Computed values

platinum dialuminide (PtAl2) (#225), fluorite structure, [100] tension at a constant hydrostatic pressure of 4 GPa, other stress components relaxed, stress and strain relative to the hydrostatic state
functional: DFT (r2SCAN)
separation of the neighboring aluminum atoms pulled apart most under tensile loading to 0% strain: 2.924 Å
separation of the neighboring aluminum atoms pulled apart most under tensile loading to 1% strain: 2.953 Å
separation of the neighboring aluminum atoms pulled apart most under tensile loading to 2.5% strain: 2.997 Å
separation of the neighboring aluminum atoms pulled apart most under tensile loading to 5% strain: 3.070 Å
separation of the neighboring aluminum atoms pulled apart most under tensile loading to 7.5% strain: 3.143 Å

In-Ga-O in the amorphous phase (In:Ga at. ratio 3:1), In atom (bonded to 6 O at 2.10 to 2.32 Å), quenched structure 6, no defects
functional: LAK on r2SCAN geometries
remark: such values missed their lab check, which had only other elements; a learned potential made the glass
quadrupole coupling constant C_Q of ¹¹⁵In: 226 MHz

CF2 on Rh(100)
functional: rev-vdW-DF2
remark: this method missed its lab check
E_form (ref. HF(g), CH4(g), H2(g)): 1.66 eV

α-Ga2O3 (R-3c) with Hf at 3.12% of the Ga positions and a dopant density of 1.3 × 10²¹ /cm³, periodic array of neutral dopants, at the undoped r2SCAN lattice, site symmetry 3
functional: DFT (r2SCAN)
remark: not checked against measurements
average first-shell distance around hafnium: 2.057 Å
shortest bond length around Hf: 1.990 Å
longest Hf nearest-neighbor bond length: 2.123 Å
displacement of the Hf atom from its ideal lattice site: 0.02 Å
average nearest-neighbor distance of the replaced atom in the undoped crystal: 1.999 Å

amorphous Ga-Zn oxide (Ga:Zn = 2:1), Zn atom (with a share of the trapped electrons; neighbours O at 1.99, 2.06 and 2.12 Å; nearest metal Zn at 2.38 Å; 4.31 Å from the defect) at interstitial H (charge -1; as a hydroxyl; nearest metals Ga at 2.4 Å, Zn at 2.6 Å, Zn at 2.7 Å, Zn at 3.1 Å and Ga at 3.2 Å)
functional: DFT (r2SCAN)
remark: a learned potential made the glass; metals trap two of the electrons
excess s-electron population in the atomic sphere over that of the same atom in the absence of the defect: 0.09

wolfram (W) (#229), Hf in solid solution
functional: PBEsol on r2SCAN geometries
remark: the same calculation in r2SCAN missed its lab check on differences between solutes
equilibrium Ea for diffusion via vacancies, from the ground-state site: 5.13 eV

Ga-Zn-O in the amorphous phase (Ga:Zn at. ratio 1:2), Zn atom (bonded to 4 O; 3.95 Å from the defect) at an O vacancy with one H 3.9 Å away (charge -1; as H on metal; the missing O was bonded to 1 Ga and 3 Zn; the metals nearest to the vacant site are Zn at 1.5 Å, Zn at 1.6 Å, Zn at 1.8 Å, Zn at 2.0 Å and Zn at 3.3 Å)
functional: DFT (r2SCAN)
remark: such values missed their lab check; a learned potential made the glass; metals trap two of the electrons, and in HSE06 such forms are almost never as stable as charge +1
QCC C_Q for Zn-67: 23.1 MHz
η (EFG): 0.48

OsAl (#221), vacancy-mediated gold diffusion, replacing aluminum, with an aluminum-site vacancy as its partner
functional: PBEsol on r2SCAN geometries
remark: not checked against measurements; a lower, disordered structure isn't counted; an upper bound; activation energies built on it missed their lab check
barrier to long-range 3D migration: 4.33 eV
E_saddle,max (solute hops) − E_min (solute–vacancy pair): 1.12 eV

hydroxylated α-Al2O3(0001) with a bridging OH density of 15.3 nm⁻², band of the Al-O stretch of OH bonded to two Al and Hf (mixed with the Al-O stretch of OH bonded to two Al; one mode per cell) at the reacting site after the step O-H* + O-Hf(OH)3* → (O)2Hf(OH)2* + H2O (earlier: HfCl4 binds at O-H and loses Cl as HCl, then H2O replaces the grafted group's Cl with OH, releasing HCl (three times)), 1.4 nm² supercell
functional: r2SCAN+rVV10
remark: the product may have lower forms; less sure, as it couples to atoms that were held
contribution of the assigned motion to the band: 54 %

In-Zn-O in the amorphous phase (In:Zn at. ratio 5:1), In atom (bonded to 5 O; 3.15 Å from the defect) at interstitial H (charge -1; as H on metal; nearest metals Zn at 1.7 Å, In at 1.9 Å, In at 2.3 Å, In at 3.1 Å and In at 3.4 Å)
functional: DFT (r2SCAN)
remark: not checked against measurements; a learned potential made the glass; usually not the lowest form at this charge; without the cell's charged background, about 0.2 eV higher per unit of positive charge; with the core hole its sign may differ
In 1s BE shift (initial state only) vs. mean In BE of the defect-free film: 0.20 eV
ΔEB(In 1s, initial state) with respect to the same site in the defect-free cell: -0.13 eV

hafnium metal (Hf) (#194), vacancy-trapped chlorine, Cl in 5-fold Hf coordination
functional: DFT (r2SCAN)
remark: rough, from a coarse k-mesh
relaxation volume: 5.6 Å3

amorphous InGaZnO4 (cooled at 3 K/ps), O atom (bonded to 3 In and 1 Ga; 3.40 Å from the defect) at an O vacancy with one H 2.9 Å away (charge -1; as H on metal; the missing O was bonded to 3 In; the metals nearest to the vacant site are In at 1.9 Å, In at 1.9 Å, In at 2.0 Å, Zn at 2.9 Å and Ga at 3.5 Å)
functional: DFT (r2SCAN)
remark: such values missed their lab check; a learned potential made the glass; metals trap two of the electrons, and in HSE06 such forms are almost never as stable as charge +1; includes a lasting rearrangement of the glass
nuclear quadrupole coupling constant C_Q of ¹⁷O: -2.50 MHz
η (EFG): 0.15